DFT results

[r2SCAN] orthorhombic In2SnO5 in Cmcm, gallium-on-indium substitution (GaIn), 1/8 substitution: substitution energy = -0.25 eV
[PBEsol] rhombohedral Li2MgMnF6 in R3, lead-on-lithium substitution (PbLi) (site 1 of 2), 1/8 substitution: substitution energy = 5.36 eV
[r2SCAN] tetragonal ZrPd6Bi in P4/mmm, antimony-on-bismuth substitution (SbBi), 1/4 substitution: substitution energy = -0.58 eV
[LDA] rhombohedral Sc2Ge3S3Te3 in R3m, magnesium-on-scandium substitution (MgSc) (3-fold site), 1/6 substitution (remark: doubtful: it includes the strain energy of another functional's geometry): substitution energy = 1.26 eV
[r2SCAN+rVV10] cubic boron arsenide in F-43m, palladium-on-boron substitution (PdB), 1/27 substitution (remark: doubtful: it includes the strain energy of another functional's geometry): substitution energy = 2.56 eV
[BEEF-vdW] cubic NbIrCuAl in F-43m, tin-on-aluminum substitution (SnAl), 1/8 substitution: substitution energy = 1.49 eV
[HSE06] La3Pt2CuIn3 in P31m, Sr substituting for La, 1 in 9: substitution energy = 1.01 eV
[SCAN+rVV10] TiTaIr2Co4 in P4mm, Ru substituting for Ir, 1 in 8 (remark: doubtful: it includes the strain energy of another functional's geometry): substitution energy = 0.86 eV
[LDA] trigonal TaNb4VC3 in P3m1, nitrogen-on-carbon substitution (N_C) (next to 3 Nb and 3 V), 1/12 substitution (remark: doubtful: it includes the strain energy of another functional's geometry): substitution energy = -2.39 eV
[r2SCAN] monoclinic PdNb2Se6 in C2/m, arsenic-on-selenium substitution (AsSe) (site 2 of 3), 1/30 substitution (remark: doubtful: it includes the strain energy of another functional's geometry): substitution energy = 1.38 eV
[r2SCAN] cubic AgAl in Fd-3m, zinc-on-aluminum substitution (ZnAl), 1/16 substitution: substitution energy = 0.09 eV
[PET-MAD-S 1.6 (machine-learned potential)] tetragonal LaPd4Se2 in P42/mnm, chlorine-on-selenium substitution (ClSe), 1/8 substitution: substitution energy = 0.66 eV
[r2SCAN] Li2CdSiO4 in Pmn21, Sb substituting for Si, 1 in 4 (remark: doubtful: two programs disagree under PBEsol): substitution energy = 6.74 eV
[GAM] η-carbide-type Ti4Cu2O, phosphorus-on-oxygen substitution (PO), 1/4 substitution (remark: doubtful: it includes the strain energy of another functional's geometry): substitution energy = 3.82 eV
[r2SCAN] orthorhombic La2ScRh4Ge3 in C222, bismuth-on-germanium substitution (BiGe) (8-fold site), 1/9 substitution: substitution energy = 0.51 eV
[PET-OMAD-S (machine-learned potential)] monoclinic Sc4Zr in C2/m, titanium-on-scandium substitution (TiSc), 1/24 substitution: substitution energy = 0.28 eV